Simulation summary

crystal	space group	theory	elastic Debye temperature [K]
IrRh<sub>2</sub>Te<sub>3</sub>S<sub>6</sub>	C2/m	PET-OMAD-S (machine-learned potential)	231.1
Mg<sub>4</sub>SSe<sub>2</sub>Te	Pmm2	PBEsol	236.4
CaSrSeTe	R3m	WC	260.6
Mg<sub>2</sub>HgN<sub>2</sub>	C2/m	HSE06	329.8
AgInSnS<sub>4</sub>	I-4	PBEsol	211.8
GaAl<sub>4</sub>P<sub>2</sub>As<sub>3</sub>	Imm2	PET-MAD-S 1.6 (machine-learned potential)	412.1
V<sub>2</sub>Al	I4/mmm	HSE06	623.8
Ga<sub>2</sub>AlPAs<sub>2</sub>	Cm	PET-OMAD-S (machine-learned potential)	349.3